| formula | symmetry | case | theory | remark | result |
|---|---|---|---|---|---|
| cubic Sc2O3 | Ia-3 | Al on Sc's site next to a vacancy of O, charge 0, on the Sc site with 6 O at 2.12 Å | r²SCAN | the vacancy's electrons may be shared out unevenly | Bader atomic charge at a single O site (distance to defect centre: 3.2 Å) -1.40 e; Bader atomic charge at a single O site (distance to defect centre: 3.3 Å) -1.40 e; Bader atomic charge at a single Sc site (distance to defect centre: 3.4 Å) 2.07 e; O Bader charge averaged over 2 atoms located 3.5 Å from the center of the defect -1.40 e; Bader atomic charge at a single Sc site (distance to defect centre: 3.9 Å) 2.07 e; Sc Bader charge averaged over 3 atoms located 4.0 Å from the center of the defect 2.07 e |
| bixbyite indium sesquioxide | Ia$\bar{3}$ | Zr–F complex ($\mathrm{Zr_{In}}$–$\mathrm{F_{i}}$), defect charge 0, In site with CN = 6, host d(In–O) = 2.13–2.23 Å | r²SCAN | - | O Bader charge averaged over 2 atoms located 2.0 Å from the center of the defect -1.29 e; Bader atomic charge at a single O site (distance to defect centre: 2.1 Å) -1.31 e; Bader atomic charge at a single O site (distance to defect centre: 2.5 Å) -1.33 e; In Bader charge averaged over 2 atoms located 2.9 Å from the center of the defect 1.98 e; Bader atomic charge at a single O site (distance to defect centre: 3.0 Å) -1.32 e; Bader atomic charge at a single In site (distance to defect centre: 3.1 Å) 1.96 e |
| monoclinic HfO2 | P21/c | Nb on Hf's site next to Y on Hf's site, charge 0 | r²SCAN | - | Bader charge of one O atom 3.0 Å from the defect center (higher value of the 2 types at that distance) -1.26 e; Bader atomic charge at a single Hf site (distance to defect centre: 3.1 Å) 2.64 e; Bader atomic charge at a single O site (distance to defect centre: 3.3 Å) -1.36 e; O Bader charge averaged over 2 atoms located 3.8 Å from the center of the defect -1.35 e; Bader atomic charge at a single O site (distance to defect centre: 4.0 Å) -1.31 e; Bader atomic charge at a single O site (distance to defect centre: 4.2 Å) -1.35 e |
| monoclinic gallia | - | F–Sn complex ($\mathrm{F_{O}}$–$\mathrm{Sn_{Ga}}$), charge 0, on the O site with 3 Ga at 1.84 to 1.94 Å and the Ga site with 6 O at 1.94 to 2.07 Å, atom: O with 2 Ga at 1.82 to 1.83 Å and 1 Sn at 2.13 Å, 2.1 Å from the defect | r²SCAN | - | QTAIM atomic charge of O in the ground state -1.31 e; change in O Bader charge relative to the perfect crystal -0.01 e |
| low-cristobalite SiO$_2$ (101) facet terminated by single silanols at 4.9/nm² | - | O atom (in C4H10GaO3; bonded to 2 O) of the adsorbed product of the step O-GaEt2* + O3 → O-GaEt(OOOEt)* (earlier: GaEt3 binds at O-H and loses Et as C2H6), θ = 0.61 nm⁻² | r2SCAN on r2SCAN+rVV10 geometries | the product may have lower forms; less sure, as electrons probably drifted into a level that the hole pulls down | Bader atomic charge q(O) in the core-hole final state, hole charge counted 0.02 e; screening electrons gained by the adsorbate with the core hole (Bader count, which overstates charge transfer) 0.15 |
| alpha-Al2O3 | R-3c | Ca on Al's site next to La on Al's site, charge -1 | r²SCAN | - | Bader atomic charge at a single O site (distance to defect centre: 1.4 Å) -1.52 e; Bader atomic charge at a single O site (distance to defect centre: 1.9 Å) -1.62 e; Bader atomic charge at a single O site (distance to defect centre: 2.1 Å) -1.64 e; Bader atomic charge at a single O site (distance to defect centre: 2.5 Å) -1.67 e; Bader atomic charge at a single Al site (distance to defect centre: 2.5 Å) 2.51 e; Bader atomic charge at a single O site (distance to defect centre: 2.7 Å) -1.58 e |
| bare β-Si3N4(10-10) | - | O atom (in C5H7O2; bonded to C, and to Si of the surface; one of 2 alike) of reacted acetylacetone (enol) (split into C5H7O2 (on Si) and H (on N)), coverage 0.76 per nm² | r2SCAN on r2SCAN+rVV10 geometries | other products may be lower; less sure, as electrons probably drifted into a level that the hole pulls down | Bader atomic charge q(O) in the core-hole final state, hole charge counted -0.81 e; screening electrons gained by the adsorbate with the core hole (Bader count, which overstates charge transfer) 0.32 |
| monoclinic ZrO2 | P21/c | Al on Zr's site next to Hf on Zr's site, charge -1 | r²SCAN | - | Bader atomic charge at a single O site (distance to defect centre: 1.2 Å) -1.38 e; Bader atomic charge at a single O site (distance to defect centre: 1.3 Å) -1.39 e; Bader atomic charge at a single O site (distance to defect centre: 2.4 Å) -1.30 e; Bader atomic charge at a single O site (distance to defect centre: 2.5 Å) -1.41 e; Bader atomic charge at a single O site (distance to defect centre: 2.6 Å) -1.36 e; Bader atomic charge at a single O site (distance to defect centre: 2.7 Å) -1.39 e |
| A-type lanthanum(III) oxide | - | Hf–H complex ($\mathrm{Hf_{La}}$–$\mathrm{H_{i}}$), charge +2, on the O site with 4 La at 2.37 to 2.45 Å, atom: O with 1 H at 0.99 Å, 5 La at 2.53 to 2.96 Å and 2 O at 2.64 to 2.88 Å, 1.0 Å from the defect | r²SCAN | - | QTAIM atomic charge of O in the ground state -1.42 e; change in O Bader charge relative to the perfect crystal 0.02 e |
| hydroxylated wurtzite ZnO(0001) with a bridging OH density of 5.6 × 10¹⁴ cm⁻² | - | surface O atom (bonded to 2 Zn, and to In of the adsorbate; 0.2 Å above the adsorbate-free surface's top heavy atom) beside the adsorbed product of the step O-InEt2* + H2O → O-InEt(OH)* + C2H6 (earlier: InEt3 binds at O-H and loses Et as C2H6), θ = 0.92 nm⁻² | r2SCAN on r2SCAN+rVV10 geometries | the slab has an unscreened polarization field; the product may have lower forms | atoms-in-molecules (AIM) charge on O in the ground state -1.25 e; Bader atomic charge q(O) in the core-hole final state, hole charge counted -0.79 e |
| rhombohedral lanthanum aluminum oxide | - | Hf–N complex ($\mathrm{Hf_{Al}}$–$\mathrm{N_{O}}$), charge 0, atom: O with 1 Al at 1.84 Å, 1 Hf at 2.04 Å and 4 La at 2.47 to 3.05 Å, 2.0 Å from the defect | r²SCAN | - | QTAIM atomic charge of O in the ground state -1.46 e; change in O Bader charge relative to the perfect crystal 0.09 e |
| MgO | Fm-3m | Li on Mg's site next to a vacancy of O, charge +1 | r²SCAN | - | O Bader charge averaged over 4 atoms located 2.3 Å from the center of the defect -1.66 e; Mg Bader charge averaged over 4 atoms located 2.6 Å from the center of the defect 1.65 e; Bader atomic charge at a single O site (distance to defect centre: 3.1 Å) -1.65 e; Bader atomic charge at a single Mg site (distance to defect centre: 3.5 Å) 1.65 e; Mg Bader charge averaged over 4 atoms located 3.7 Å from the center of the defect 1.67 e; O Bader charge averaged over 4 atoms located 3.8 Å from the center of the defect -1.67 e |
| bare Si$_{0.5}$Ge$_{0.5}$(100) in the p(2×2) buckled-dimer reconstruction | - | O atom (in C4H10AlO; bonded to C and Al, and to Si of the surface) of reacted AlMe2(OiPr) (split into C4H10AlO (on Ge and Si) and CH3 (on Si)), θ = 0.82 nm⁻² | r2SCAN on r2SCAN+rVV10 geometries | one random arrangement of the alloy; other products may be lower | atoms-in-molecules (AIM) charge on O in the ground state -1.48 e; Bader atomic charge q(O) in the core-hole final state, hole charge counted -0.90 e; screening electrons gained by the adsorbate with the core hole (Bader count, which overstates charge transfer) 0.28 |
| ordered Hf$_{0.5}$Zr$_{0.5}$O$_2$ | Pc | Sc–H complex ($\mathrm{Sc_{Hf}}$–$\mathrm{H_{i}}$), ferroelectric orthorhombic phase with alternating (001) planes of Hf and Zr, q = 0 | r²SCAN | - | Bader atomic charge at a single O site (distance to defect centre: 1.2 Å) -1.35 e; Bader atomic charge at a single O site (distance to defect centre: 1.8 Å) -1.33 e; Bader atomic charge at a single O site (distance to defect centre: 2.0 Å) -1.32 e; O Bader charge averaged over 2 atoms located 2.8 Å from the center of the defect -1.33 e; Bader atomic charge at a single O site (distance to defect centre: 2.9 Å) -1.34 e; Bader atomic charge at a single O site (distance to defect centre: 3.0 Å) -1.35 e |
| hydroxylated SnO$_2$(110) surface of rutile carrying 4.7 terminal plus 4.7 bridging OH per nm² | - | surface O atom (bonded to H and Sn, and to Zn of the adsorbate; 0.1 Å above the adsorbate-free surface's top heavy atom; one of 2 alike) beside the adsorbed product of the step O-H* + O-ZnEt* → (O)2Zn* + C2H6 (earlier: ZnEt2 binds at O-H and loses Et as C2H6), θ = 0.78 nm⁻² | r2SCAN on r2SCAN+rVV10 geometries | the product may have lower forms | atoms-in-molecules (AIM) charge on O in the ground state -1.26 e; Bader atomic charge q(O) in the core-hole final state, hole charge counted -0.83 e; initial-state ΔBE(O 1s) range across like atoms (max − min) 0.16 eV |
| bare TiN(100) surface | - | O atom (bonded to C and Si) of intact adsorbed Si(OEt)4, θ = 0.86 nm⁻² | r2SCAN on r2SCAN+rVV10 geometries | the hole is probably overscreened in this small cell | Bader atomic charge q(O) in the core-hole final state, hole charge counted -0.81 e; screening electrons gained by the adsorbate with the core hole (Bader count, which overstates charge transfer) 0.61 |
| an extra O atom in amorphous Pd80Si20 | - | in one cell, at the highest saddle of the easiest endless path, with nearby atoms Si 1.73, Si 1.96, Pd 2.24, Pd 2.26, Pd 2.32 Å away | r²SCAN | a learned potential made the glass | partial charge on oxygen from Bader analysis -1.41 e; approximate partial volume of O 8.1 Å^3; largest displacement magnitude among host atoms (on Pd) 0.57 angstrom |
| HfSiO4 | I41/amd | P on Si's site next to Y on Hf's site, charge 0, atom: O with 1 P at 1.53 Å, 1 Hf at 2.21 Å and 1 Y at 2.43 Å, 1.5 Å from the defect | r²SCAN | - | QTAIM atomic charge of O in the ground state -1.50 e; change in O Bader charge relative to the perfect crystal -0.02 e |
| GaN(10-10), with one NH2 on each top Ga and one H on each top N | - | O atom (in CO; bonded to C; accepting an H bond from N) of reacted CO (turned into CH2NO (with NH2 from the slab, on Ga)), coverage 1.01 per nm² | r2SCAN on r2SCAN+rVV10 geometries | other products may be lower | atoms-in-molecules (AIM) charge on O in the ground state -1.21 e; Bader atomic charge q(O) in the core-hole final state, hole charge counted -0.71 e; screening electrons gained by the adsorbate with the core hole (Bader count, which overstates charge transfer) 0.52 |